Computed values

F6 H1 Pb1 Tl1 in P1, #1
functional: DD-r2SCANH
theoretical bandgap: 3.68 eV

Al4 La1 Y5 in P4/mmm, #123
functional: mBEEF
remark: doubtful: it includes the strain energy of another functional's geometry
ΔE_f: -0.36 eV atom⁻¹

Mg1 Sc1 Y2 in P4mm, #99
functional: HSE06
theoretical bandgap: 0.00 eV

Nb1 Sc2 Zn1 in P4/mmm, #123, (100) plane strained biaxially by -1.2%
functional: TASK
near-Fermi-level density of states (DOS, window half-width ≈ 0.2 eV): 0.688 states/eV per atom
average v_F: 3.797 10⁵ m/s

Ge2 La2 Nb1 Ti1 in P-4m2, #115, (001) plane strained biaxially by +1%
functional: HISS
volume: 24.2 Å³ per atom

CoRu7 in Fm-3m
functional: r2SCAN
compression modulus: 325 GPa

Br2 Cl1 In1 Mg1 in P4/mmm, #123, +3% uniaxial deformation along [110]
functional: LDA
theoretical bandgap: 2.39 eV

NiAu4Ag in P4/mmm
functional: r2SCAN
ΔE_f: 0.01 eV atom⁻¹

Al1 C1 In1 Ti2 in P4/mmm, #123
functional: PBEsol
ΔE_f: -0.38 eV atom⁻¹

Hf2 S1 Se2 Sn1 Te3 in P1, #1
functional: PBEsol
remark: doubtful: it includes the strain energy of another functional's geometry
ΔE_f: -0.74 eV atom⁻¹

Ba2HfTiRh2P4 in C222
functional: vdW-DF
theoretical bandgap: 0.00 eV

Cu1 Hf1 Zr2 in P4/mmm, #123, +1.6% biaxial strain in (001), no Poisson relaxation
functional: HSE06
remark: without LO-TO splitting
highest Γ-point phonon frequency: 160 cm⁻¹